Calculated properties

beta-oxygen (R-3m) by rVV10 (remark: doubtful) -> mean distance to the nearest neighbour 1.229 Å, lattice constant a 3.332 Å, lattice constant c 11.03 Å; vs experiment: a = 3.307, c = 11.256 Å (β, rhombohedral, 28 K, hexagonal axes)
Pb3SnTi2O9 (P4/mmm), P = 1.5 GPa by SCAN -> mean electron mass 0.75 m_e
Ti5Pt (Cmmm), +1% axial strain in the [010] direction by r2SCAN meta-GGA -> longest distance from Ti to its first shell of neighbours 3.387 Å, mean transverse strain -0.307 %
Nb4ZnAlC2 (P-6m2) by MN15-L -> density of states within about 0.2 eV of the Fermi level 0.441 states/eV per atom
La3Cr2N6 (I4/mmm), FM by AM05 (remark: doubtful: it includes the strain energy of another functional's geometry) -> energy of formation -1.3 eV/atom
CZTS (Cu2ZnSnS4) (C2) by B3PW91 (remark: doubtful: it includes the strain energy of another functional's geometry) -> energy relative to the I-42m order -2.863 meV/atom
In5Ga3Te4Se4 (P3m1) by B1WC -> calculated band gap 0.7 eV
HfSeCl2 (R3m) by DFT (PBEsol) (remark: without LO-TO splitting) -> top optical phonon 347 cm-1
CoPdSn2 (P-3m1) by vdW-DF -> elastic constant C13 66.78 GPa, elastic constant C33 144.2 GPa, elastic constant C44 58.63 GPa, Poisson's ratio (Hill average) 0.342, longitudinal speed of sound in a polycrystal 4.012 km/s, transverse speed of sound in a polycrystal 1.967 km/s
RuCu4Ni4 (I4/mmm) by DFT (PBEsol) -> energy of formation 0.1 eV/atom
Fe7Al (I4/mmm), under biaxial strain of +1.2% in the (001) plane by DFT (PBEsol) -> strain normal to the (001) plane -1.372 %
TiPt2Si6 (P-3m1) by DFT (PBEsol) -> energy of formation -0.4 eV/atom
NbFe2 (Fd-3m), opposite spins on successive (001) layers by DFT (PBEsol) -> density of states within about 0.2 eV of the Fermi level 1.235 states/eV per atom, largest spin moment on one atom 0.721 μB, energy relative to the ferromagnetic start 15.32 meV per Fe atom
La3Ni2Sn7 (Cmmm), -0.8% axial strain in the [010] direction by r2SCAN meta-GGA -> lattice constant a 4.630 Å, lattice constant b 27.55 Å, lattice constant c 4.645 Å, density 7.649 g/cm³, mean distance to the nearest neighbour 2.794 Å, shortest distance from La to its first shell of neighbours 3.279 Å
PtTa2Te6 (P-1) by rev-vdW-DF2 (remark: doubtful: it relaxed to a cell whose proportions differ from the given one's by over 8%) -> energy of formation -0.3 eV/atom
CaSc2Ni (P4/mmm) by BEEF-vdW -> energy of formation -0.1 eV/atom